First-principles data

When LaCuSb2 (P4/nmm) is calculated with PBEsol, the minimum optical phonon frequency ω_min at the Γ point (imaginary modes negative) is 35.84 cm-1. When LiTiNO (Pmmn) is calculated with BLYP, the E_form is -2.3 eV/atom. We ran SevenNet-l3i5 (machine-learned potential) on the europium nickel germanide EuNiGe3 (I4mm, #107) and found that its minimum optical phonon frequency ω_min at the Γ point (imaginary modes negative) is 75.87 cm-1. When the silver lutetium bismuth telluride Ag2LuBiTe4 (P2/m, #10) is calculated with r2SCAN, the mean interatomic distance between silver and its 6 nearest neighbouring atoms is 3.051 Å.